O vacancy near the o-HfO2(100)/a-SiO2 interface, 1.8 Å into the orthorhombic HfO2 from interface 1, at a site bonded to 3 Hf
functional: HSE06
remark: one site in one model; the defect moves or rebonds away from this site
net spin moment (charge state +2): 0.00 μB
shortest distance across the vacancy, Hf-Hf (charge state +2): 3.38 Å

P-for-Ru substitution in amorphous Ru50Ta50, mean over sites
functional: r2SCAN
remark: not checked against measurements; a learned potential made the glass; only 2 sites gave a value; sites were chosen for an easy hop of the host's atom
binding energy to a neighbouring Ru vacancy (positive if they attract): 0.09 eV
barrier to hop into a neighbouring Ru vacancy: 0.65 eV

MgO (Fm-3m), B on Mg's site next to Ga on Mg's site, charge 0, atom: B with 2 O at 1.38 Å and 1 Ga at 1.91 Å, part of the defect
functional: r2SCAN ΔSCF
remark: such values missed their lab check, which had only other elements
core-level B 1s binding-energy shift (relative to B on Mg's site at charge +1): -2.82 eV
initial-state part of the B 1s shift (relative to B on Mg's site at charge +1): -2.06 eV
final-state (screening) part of the B 1s shift (relative to B on Mg's site at charge +1): -0.76 eV

interstitial F in non-crystalline Ga-Zn oxide of metal ratio Ga:Zn = 2:1, at a site where it rests at charge -1 as a fluoride ion, with F bonded to Ga at 2.05 Å, Zn at 2.05 Å, Fermi level at the conduction band minimum, against ½F2
functional: HSE06 (relaxed in HSE06)
remark: a learned potential made the glass; not checked against measurements; one site in one model; includes a lasting rearrangement of the glass
formation energy (charge -1): -4.09 eV

NiSi (Pnma), decohesion between adjacent (110) planes, MnP-type structure, axes b < a < c, a corrugated cut whose sides interlock by 0.40 Å, with Si outermost on both sides
functional: RPBE on rescaled r2SCAN geometries
remark: not checked against measurements; this cut was chosen for its relaxed work, and a flat one may break fewer bonds
rigid work of separation (both faces together, unrelaxed): 3.78 J/m²
peak traction (in rigid separation, estimated at r2SCAN's peak opening): 24.8 GPa

bare Ge(100), with buckled dimers (p(2×2)), surface Ge atom (bonded to H and 3 Ge; 0.4 Å below the adsorbate-free surface's top heavy atom) beside the adsorbed product of the step MeOH → OMe* + H* (MeOH dissociates at a bond to H), coverage 0.78 per nm²
functional: HSE06 ΔSCF on r2SCAN+rVV10 geometries
remark: a 3p hole stands in for the 3d one; the product may have lower forms
core-level Ge 3d5/2 binding energy (from the vacuum level of the adsorbate-free surface, calibrated to one measured line): 33.86 eV
core-level Ge 3d5/2 binding-energy shift (relative to the substrate's own line): 0.04 eV

reaction NbBr5* → NbBr4* + Br* on Si-terminated NbSi2(10-12) precovered with 6.5 Br per nm², 1.53 nm² cell
functional: harmonic transition-state theory on r2SCAN+rVV10//rev-vdW-DF2
remark: the same calculation in rev-vdW-DF2 missed its lab check on clean surfaces' barriers; the surface itself rearranges; the barrier may be far too high, as the top wasn't joined to the reactant; no saddle, as the path falls straight to the products; may be too fast, as any rise to the separated fragments isn't counted
log10 of the forward rate constant in s⁻¹ (200 °C): 7.8
log10 of the forward rate constant in s⁻¹ (300 °C): 8.7
log10 of the forward rate constant in s⁻¹ (400 °C): 9.3

F-terminated amorphous HfO2 (6.7 F nm⁻²), N atom (bonded to 2 C and Hf) of intact adsorbed HfCp(NMe2)3, coverage 0.84 per nm²
functional: r2SCAN on r2SCAN+rVV10 geometries
remark: one small patch, and a learned potential made the glass; the surface is metastable, as it has a lower form
Bader charge of N (ground state): -1.26 e
Bader charge of N (with the core hole, counting its charge): -1.19 e
adsorbate's gain of Bader electrons with the core hole (which overstates the charge transfer): 0.12

fluorine-doped cubic-phase SrTiO3 (Pm-3m) (F on 1.23% of O sites, 6.2×10²⁰ F atoms per cm³), periodic array of neutral dopants, at the undoped r2SCAN lattice, no spin-orbit coupling
functional: TASK on r2SCAN geometries
remark: the same calculation in HSE06 missed its lab check; forms that distort the whole host were lower
optical effective mass (undoped host with as many electrons in rigid bands): 0.748 m_e
unscreened plasma energy (undoped host with as many electrons in rigid bands): 1.07 eV

grain boundary diffusion of Li along the Σ5 (310)[001] symmetric tilt grain boundary in fcc Rh
functional: RPBE
remark: the same calculation in r2SCAN missed its lab check; may depend on the cell's width
migration barrier of the Li interstitial or interstitialcy (along [001]): 1.44 eV
migration barrier of the Li interstitial or interstitialcy (along [1-30]): 0.99 eV

amorphous In-Ga-Zn-O (In:Ga:Zn = 2:1:3), In atom (bonded to 6 O; 3.67 Å from the defect) at interstitial H (charge -1; as H on metal; nearest metals Zn at 1.7 Å, In at 1.9 Å, Zn at 2.9 Å, Zn at 3.4 Å and Ga at 3.5 Å)
functional: LAK on r2SCAN geometries
remark: such values missed their lab check, which had only other elements; a learned potential made the glass; usually not the lowest form at this charge; includes a lasting rearrangement of the glass
quadrupole coupling C_Q of ¹¹⁵In: -115 MHz

amorphous-phase Ga2O3, O atom (bonded to 3 Ga; 3.19 Å from the defect) at an O vacancy holding one H (charge +1; as H on metal; the missing O was bonded to 3 Ga; nearest metals Ga at 1.7 Å, Ga at 1.9 Å, Ga at 2.3 Å, Ga at 3.0 Å and Ga at 3.7 Å)
functional: LAK on r2SCAN geometries
remark: such values missed their lab check; a learned potential made the glass
quadrupole coupling C_Q of ¹⁷O: 4.55 MHz